| Compound | Symmetry | Case | Method | Remark | Result |
|---|---|---|---|---|---|
| dried amorphous SiO2, with strained, exposed Si and 1.4 free OH per nm² | - | reaction O-H* + Hf(NEtMe)4 → O-Hf(NEtMe)3* + HNEtMe (Hf(NEtMe)4 = tetrakis(ethylmethylamido)hafnium), 1.45 nm² cell, gas at 10 Pa | transition-state theory on rev-vdW-DF2//r2SCAN+rVV10 | this method missed its lab check on sticking probabilities; no saddle was found; one patch of a glass that a learned potential made; the path is probably at a poor site; the slab has a lower form; with estimated vibrations | base-10 logarithm of the per-site net rate in s⁻¹ at 150 °C, assuming no competing reactions -2.4; base-10 logarithm of the per-site net rate in s⁻¹ at 250 °C, assuming no competing reactions 0.7; base-10 logarithm of the per-site net rate in s⁻¹ at 350 °C, assuming no competing reactions 2.8; base-10 logarithm of the per-site net rate in s⁻¹ at 450 °C, assuming no competing reactions 3.8 |
| zinc-blende GaAs | F-43m | interstitial Na | r2SCAN with HSE06 band edges | a lower state may be missing | maximum stable charge state, q_max 1 e; lowest charge state that is stable 0.00 e |
| clean (110) surface of tungsten | - | reaction [CH3S]* + HfCp(NMe2)3 → NMe2* + [CH3S]Hf(C5H5)(NMe2)2 (HfCp(NMe2)3 = (cyclopentadienyl)tris(dimethylamido)hafnium) at a full inhibitor layer of methanethiol (bound by MeSH → CH3S* + ½ H2; 8.1 per nm²), 1.48 nm² supercell | r2SCAN+rVV10 | not checked against measurements; from a constrained structure, not a true saddle | saddle-point energy relative to the isolated reactants 5.20 eV; Ea from the adsorbed state 5.95 eV |
| antiparallel bilayer of Bi2Se3 on InSe midway between AbbA BaCbA and AbbA CbAcB stacking | - | atomic planes listed from the bottom, A/B/C for anions, layers strained to share one in-plane unit cell | rev-vdW-DF2 | not checked against measurements | electrostatic potential of the top vacuum region relative to the bottom one -1.4 mV |
| non-crystalline InGaZnO4 formed by cooling at 270 kelvin per picosecond | - | Zn atom (bonded to 5 O; 2.50 Å from the defect) at interstitial H (charge -1; as H on metal; nearest metals In at 1.8 Å, Zn at 2.0 Å, Zn at 2.5 Å, Ga at 3.2 Å and Zn at 3.2 Å) | LAK on r2SCAN geometries | such values missed their lab check; a learned potential made the glass; usually not the lowest form at this charge; includes a lasting rearrangement of the glass | C_Q(⁶⁷Zn) 23.3 MHz |
| HfO2:Sc (Pca2₁, 18.8% cation-site substitution, 4.69% of O sites vacant for charge balance) | - | cell and ions relaxed to zero stress, single Hf26Sc6O61 SQS cell | r2SCAN+rVV10 | not checked against measurements; the polar phase is strongly distorted; a more distorted form of the stress-free polar phase is lower | polycrystalline bulk modulus in the Hill approximation 197 GPa; Hill-averaged shear modulus 88 GPa |
| free pair of neutral hafnium and gold atoms | - | most stable electronic state found | scalar-relativistic r2SCAN | - | highest occupied molecular orbital (HOMO) energy at r = 1.6 Å -3.60 eV; highest occupied molecular orbital (HOMO) energy at r = 1.8 Å -3.69 eV; highest occupied molecular orbital (HOMO) energy at r = 2 Å -3.84 eV; highest occupied molecular orbital (HOMO) energy at r = 2.2 Å -4.06 eV |
| reaction chain-C6* → CCCC* + C2* on Ni-terminated δ-Ni2Si(100) (axes b < a < c) | - | chain-C6: a chain of bare carbon atoms | harmonic transition-state theory on RPBE//rev-vdW-DF2 | - | log10 of the forward rate constant in s⁻¹ at 200 °C -7.8; log10 of the forward rate constant in s⁻¹ at 300 °C -4.4; log10 of the forward rate constant in s⁻¹ at 400 °C -1.9; log10 of the reverse rate constant in s⁻¹ at 300 °C, per site at unit coverages -0.2 |
| pre-reactive complex for gas-phase ligand exchange between Zn(C2H5)2 and Al(CH3)3 to form Zn(C2H5)(CH3) and Al(C2H5)(CH3)2 | - | singlet spin state | PBE0-D3(BJ)//ωB97X-D3(BJ) | not checked against measurements | enthalpy at 298 K with respect to the infinitely separated reactants -44.2 kJ mol⁻¹ |
| gaseous MoCp2H2 | - | name: bis(cyclopentadienyl)dihydridomolybdenum | ωB97M-V without VV10//ωB97X-D3(BJ) | - | dipole moment 1.40 D |
| gas-phase reaction MoI3 → MoI2 + I | - | - | r2SCAN+rVV10//PBE0-D3(BJ) | not checked against measurements | reaction enthalpy at 298 K 259.2 kJ mol⁻¹ |
| InP (indium(III) phosphide) | - | Na-for-In substitution (Na_In), lowest formation energy configuration for each q | HSE06 hybrid DFT | - | isotropic elastic dipole in charge state -2 with the Fermi level at the VBM (positive for lattice expansion) 3.2 eV |
| loss of one H atom from adsorbed CH3C(C)CHC(CH3)CH2O to the Ru(0001) surface, leaving CH3C(C)CHC(CH3)CHO* and H* | - | - | rev-vdW-DF2 | not checked against measurements | reaction energy at infinite separation of the adsorbed species -0.35 eV |
| CN/Pt(111) | - | surface cell area 1.29 nm² | rev-vdW-DF2 | - | coverage-dependent average formation energy per adsorbate, θ = 0.8 nm⁻², relative to CH4, NH3 and H2 in the gas phase 2.64 eV; coverage-dependent average formation energy per adsorbate, θ = 3.1 nm⁻², relative to CH4, NH3 and H2 in the gas phase 2.75 eV; coverage-dependent average formation energy per adsorbate, θ = 4.7 nm⁻², relative to CH4, NH3 and H2 in the gas phase 2.84 eV; coverage-dependent average formation energy per adsorbate, θ = 6.2 nm⁻², relative to CH4, NH3 and H2 in the gas phase 2.91 eV; coverage-dependent average formation energy per adsorbate, θ = 7.8 nm⁻², relative to CH4, NH3 and H2 in the gas phase 3.01 eV; coverage-dependent average formation energy per adsorbate, θ = 9.3 nm⁻², relative to CH4, NH3 and H2 in the gas phase 3.11 eV |
| dissociation step *RhCl(PF3)2 → *RhCl(PF3) + *PF3 on Cl/Rh(111) with 6.4 Cl atoms per nm² already on the surface | - | surface cell area 1.57 nm² | RPBE//rev-vdW-DF2 | the saddle has no imaginary mode on a rigid slab; any barrier to entering the layer is left out; the saddle is mainly another motion than the bond's breaking | apparent activation barrier, referenced to the gas-phase reactant 1.45 eV |
| protonolysis reaction SiHCl3(g) + H2O2(g) → SiCl3OOH(g) + H2(g) | - | - | PBE0-D3(BJ)//ωB97X-D3(BJ) | the same calculation in ωB97M-V missed its lab check on activation energies | ΔH‡ (298 K, singlet path, vs. separated reactants) 124.9 kJ mol⁻¹ |
| gaseous GaMe2(OSiMe3) | - | name: dimethyl(trimethylsiloxo)gallium | ωB97M-V//ωB97X-D3(BJ) | - | energy change of the cation on relaxation from the neutral geometry -0.77 eV |
| one Se atom on free-standing monolayer h-BN with a divacancy | - | - | transition-state theory on HSE06-D3(BJ) on r2SCAN+rVV10 geometries | not checked against measurements; bonds of the sheet break open; only between two bound sites, not for getting free; leaving the opening costs more; rough, by a factor of ten or more; no tunnelling | log10 of the jump frequency in s⁻¹ from the landing site over the through-membrane barrier at 25 °C 6.3; log10 of the jump frequency in s⁻¹ from the landing site over the through-membrane barrier at 400 °C 9.8 |
| amorphous phase of In-Ga-Zn-O with 10:1:1 cation stoichiometry | - | In atom (bonded to 6 O; to 5 O without the defect; 2.94 Å from the defect) at an O vacancy holding two H (charge +2; as one H on metal and a hydroxyl; the missing O was bonded to 3 In and 1 Zn; nearest metals In at 1.9 Å, In at 2.3 Å, Zn at 2.6 Å, In at 2.8 Å and In at 3.4 Å) | r2SCAN meta-GGA | not checked against measurements; a learned potential made the glass; without the cell's charged background, about 0.2 eV higher per unit of positive charge; with the core hole its sign may differ | initial-state In 1s core-level shift (CLS) from the mean In binding energy in the defect-free film 0.46 eV; initial-state chemical shift of the In 1s XPS binding energy from the same atom's defect-free value 0.15 eV |
| tetragonal PdSrGe3 | I4mm | r2SCAN-relaxed structure | r2SCAN+SOC + Boltzmann transport with a constant relaxation time | the same calculation in r2SCAN missed its lab check on Hall coefficients for a constant mean free path; a component's sign depends on the scattering that is assumed | initial slope dρ_H/dB of the ordinary Hall resistivity for B ∥ a at 295 K (negative if electron-like) 2.01 ×10⁻¹⁰ m³/C; low-field ordinary RH (295 K, H ∥ c) 3.36 ×10⁻¹⁰ m³/C; orientationally averaged weak-field ordinary Hall coefficient at 295 K 2.46 ×10⁻¹⁰ m³/C |
| triclinic ordered Hf0.5Zr0.5O2 | P-1 | P-for-O substitution (P_O), ordered alloy, 2i site coordinated by 1 Hf, 2 Zr and 1 O, mean distance 2.20 Å | DD-RSH-CAM | - | closest phosphorus–zirconium distance, charge state -1 2.40 Å; displacement of P from the lattice site in charge state -1 0.93 Å |
| 4H-SiC | P63mc | Ni on Si's site, 4H polytype, charge -2, spin 1, on the hexagonal site of Si, about C3v symmetry, nucleus: C with 3 Si at 1.82 to 1.83 Å and 1 Ni at 2.02 Å, 2.02 Å from the atom with the most spin, mean of 3 alike | PBEsol on HSE06 geometries | - | isotropic HFCC for ¹³C 12.8 MHz; dipolar ¹³C hyperfine coupling constant T (A∥ = a_iso + 2T) 6.82 MHz; integrated spin magnetization in the atom's Voronoi volume 0.155 electrons |
| amorphous phase of In-Ga-Zn-O with 5:1:3 cation stoichiometry | - | In atom (bonded to 6 O; 3.90 Å from the defect) at interstitial H (charge +1; as a hydroxyl; nearest metals Zn at 2.4 Å, In at 2.7 Å, Ga at 2.8 Å, In at 2.8 Å and Zn at 3.0 Å) | LAK on r2SCAN geometries | such values missed their lab check, which had only other elements; a learned potential made the glass | ¹¹⁵In nuclear quadrupole coupling constant (C_Q) -135 MHz |
| freestanding (111)-oriented ZrO2 thin film 10 cation layers thick, cut from the ferroelectric orthorhombic Pca2_1 phase | - | polar axis ∥ c, adsorbate-free | r2SCAN on r2SCAN+rVV10 geometries | not checked against measurements | total energy of the corresponding bulk phase relative to the bulk m-phase (P21/c) 50.0 meV per cation; vacuum level of the positively polarized surface relative to the negatively polarized surface -3.30 eV |